DFT results

Q: What does r²SCAN give for Cu3Au-type Ag3Au?
A: The electric field gradient Vzz at Ag is 2.67 ×10²¹ V/m², the (Vxx − Vyy)/Vzz at the Ag site is 0.00 and the electric field gradient Vzz at Au is 0.00 ×10²¹ V/m².

Q: What does r²SCAN give for rhombohedral PdAu2 in R-3m, rhombohedral?
A: The CIELAB lightness is 83, the a* is 1, the CIELAB b* is 7 and the chroma C* is 7.

Q: What does r2SCAN+U give for trigonal NaTlUF6 in P-31c, trigonal?
A: The density of states effective mass for electrons is 35 m0, the effective conduction band density of states (300 K) is 5.3e+21 cm^-3, the splitting between the lowest CB and the next like-spin CB is 0.00 eV, the separation between Ec↑ and Ec↓ is 0.59 eV, the hole density-of-states effective mass is 25 m0 and the hole effective density of states (Nv) at room temperature is 3.2e+21 cm^-3.

Task: estimate the r²SCAN result for tetragonal Pr2Fe2O3Se2 in I4/mmm, tetragonal.
Answer: in-plane (ab) hole effective mass 3.9 m0

Task: estimate the r2SCAN+rVV10 result for monoclinic InAl2Cl8 in C2/m, monoclinic.
Answer: electric field gradient Vzz at In -3.64 ×10²¹ V/m², (Vxx − Vyy)/Vzz at the In site 0.82, magnitude of CQ(In) 68.0 MHz, maximum indium nuclear quadrupole resonance (NQR) frequency 10.7 MHz, electric field gradient Vzz at Al -1.72 ×10²¹ V/m² and (Vxx − Vyy)/Vzz at the Al site 0.18

Task: estimate the r2SCAN+rVV10 result for triclinic Li2ThSnBr8 in P-1, triclinic.
Answer: Br 4p electron count per atom (filled states) 5.4 and occupied Br 4p band center relative to the valence band maximum -2.18 eV

Task: estimate the r²SCAN result for orthorhombic BaNiN in Pnma, orthorhombic.
Answer: minimum Ni–N interatomic distance 1.75 angstrom and minimum Ba–N interatomic distance 2.76 angstrom

Q: What does r2SCAN+U give for monoclinic La2FePdO6 in C2/m, monoclinic?
A: The shear modulus G is 49.0 GPa, the Young's modulus (Y) is 133 GPa, the Poisson's ratio σ is 0.36, the volumetric mass density is 7.03 g/cm^3, the hydrostatic bulk modulus is 157 GPa and the elastic anisotropy (universal index) is 1.7.

Task: estimate the r2SCAN+rVV10 result for monoclinic Sb5O7F in C2/m, monoclinic.
Answer: formation enthalpy -1.47 eV per atom

Task: estimate the r2SCAN+rVV10 result for rhombohedral GdInTe2 in R-3m, rhombohedral.
Answer: size of the spin moment per gadolinium atom with spin-orbit interaction included 7.02 μB

Q: What does r²SCAN give for rhombohedral Na3Np3GeS8 in R-3m, rhombohedral?
A: The V/N is 24.4 Å3/atom.

Q: What does r²SCAN give for Ca3Ni7Cu2 in R-3m?
A: The Curie point is 85 K, the mean-field transition temperature TMF is 112 K, the paramagnetic Curie–Weiss temperature is 111 K and the magnon band width is 392 meV.

Q: What does r2SCAN+rVV10 give for K3Na3MgBr8 in R-3m?
A: The electron effective mass is 0.38 m0.

Task: estimate the r²SCAN result for tetragonal Fe6RhPt in P4/mmm, tetragonal.
Answer: electric field gradient Vzz at Rh 2.50 ×10²¹ V/m² and (Vxx − Vyy)/Vzz at the Rh site 0.00

Q: What does r²SCAN give for trigonal KAg3Cd(CN)6 in P312, trigonal?
A: The magnitude of CQ(N) is 3.35 MHz and the maximum nitrogen nuclear quadrupole resonance (NQR) frequency is 2.54 MHz.

Q: What does r²SCAN give for La2IrGe in P21/m?
A: The theoretical band gap in the presence of spin-orbit coupling is 0.00 eV.

Task: estimate the r²SCAN result for Li3TiPt4 in I4/mmm.
Answer: C_abs/V of a small sphere in water (400–700 nm) 15 μm²/μm³ and C_abs/V of a small sphere in water (700–1350 nm) 3.0 μm²/μm³

Q: What does r²SCAN give for tetragonal La2Pt4GaSb3 in P-4m2, tetragonal?
A: The volumetric mass density is 11.3 g/cm^3.

Q: What does r²SCAN give for Nb6Mo5Fe in Immm?
A: The Nb 4d partial density of states at the Fermi level per eV per Nb atom is 0.38, the Mo 4d partial density of states at the Fermi level per eV per Mo atom is 0.53 and the Fe 3d partial density of states at the Fermi level per eV per Fe atom is 0.88.

Task: estimate the r²SCAN result for tetragonal Cs3TiOF5 in I4mm, tetragonal.
Answer: electron effective mass 14.00 m0

Q: What does HSE06 give for cubic Pm(BH4)3 in Fm-3c, cubic (remark: 4f levels left out)?
A: The theoretical lowest direct bandgap is 5.80 eV.

Task: estimate the r²SCAN result for MgMnPt4Ga2 in C2/m.
Answer: Mn 3d electron count per atom (filled states) 5.5, Mn 3d-band center vs. EF (occupied states) -3.28 eV, Pt 5d electron count per atom (filled states) 9.1, Pt 5d-band center vs. EF (occupied states) -3.77 eV, Ga 4s electron count per atom (filled states) 1.3 and Ga 4s-band center vs. EF (occupied states) -7.72 eV

Task: estimate the r²SCAN result for Ni2Zn2Al in Imma.
Answer: V/N 13.3 Å3/atom

Q: What does r²SCAN give for rhombohedral Y8C3NSe3 in R-3m, rhombohedral?
A: The imaginary part of the interband dielectric function at 0.5 eV is 19, the imaginary part of the interband dielectric function at 0.75 eV is 7.0, the imaginary part of the interband dielectric function at 1 eV is 3.5, the imaginary part of the interband dielectric function at 1.25 eV is 2.2, the imaginary part of the interband dielectric function at 1.5 eV is 3.9 and the imaginary part of the interband dielectric function at 2 eV is 6.9.

Task: estimate the r²SCAN result for Be2PH in Pm.
Answer: elastic tensor component C11 152 GPa, elastic tensor component C12 50.3 GPa, elastic tensor component C13 28.2 GPa, elastic tensor component C22 215 GPa, elastic tensor component C23 28.2 GPa and elastic tensor component C33 137 GPa

Task: estimate the r2SCAN+rVV10 result for RbKSnSeS2 in P-1.
Answer: average Rb Bader charge 0.83 e, average K Bader charge 0.83 e, average Sn Bader charge 1.47 e, average Se Bader charge -1.00 e and average S Bader charge -1.06 e

Q: What does r²SCAN give for FeIr3 in I4/mmm?
A: The Drude plasma energy ħΩ_p is 5.43 eV, the vF,rms is 5.05 ×10⁵ m/s, the figure of merit ρ0λ is 9.28 ×10⁻¹⁶ Ω m², the minimum plasma energy ħω_p is 4.61 eV, the maximum plasma energy ħω_p is 5.80 eV and the resistivity scaling figure of merit ρλ for the best axis is 8.71 ×10⁻¹⁶ Ω m².

Task: estimate the r²SCAN result for orthorhombic SrCaCu3 in Cmcm, orthorhombic.
Answer: imaginary part of the interband dielectric function at 0.5 eV 48, imaginary part of the interband dielectric function at 0.75 eV 33, imaginary part of the interband dielectric function at 1 eV 25, imaginary part of the interband dielectric function at 1.25 eV 22, imaginary part of the interband dielectric function at 1.5 eV 15 and imaginary part of the interband dielectric function at 2 eV 10

Task: estimate the r2SCAN shifted to the HSE06 gap with spin–orbit coupling result for rhombohedral RbNaTlSb in R3m, rhombohedral.
Answer: n(0) 3.37, ε∞ 11.3, 589 nm refractive index 3.85, birefringence in the long-wavelength limit 0.616, Δn(589 nm) 1.055 and optical absorption edge at 1 μm⁻¹ (direct transitions only) 0.98 eV

Q: What does r²SCAN give for hexagonal CaLaPt4Sn2 in P-6m2, hexagonal?
A: The Ca 3d partial density of states at the Fermi level per eV per Ca atom is 0.30, the La 5d partial density of states at the Fermi level per eV per La atom is 0.53, the La 4f partial density of states at the Fermi level per eV per La atom is 0.082, the Pt 5d partial density of states at the Fermi level per eV per Pt atom is 0.26, the Sn 5s partial density of states at the Fermi level per eV per Sn atom is 0.044 and the Sn 5p partial density of states at the Fermi level per eV per Sn atom is 0.75.

Q: What does r²SCAN give for tetragonal YAu2Zn2 in I4/mmm, tetragonal?
A: The shear modulus G is 24.7 GPa, the Young's modulus (Y) is 68.6 GPa, the Poisson's ratio σ is 0.39, the volumetric mass density is 10.6 g/cm^3, the hydrostatic bulk modulus is 103 GPa and the elastic anisotropy (universal index) is 2.7.

Q: What does r²SCAN give for trigonal RaB12H12 in P31c, trigonal?
A: The minimum B–H interatomic distance is 1.20 angstrom and the minimum Ra–H interatomic distance is 2.81 angstrom.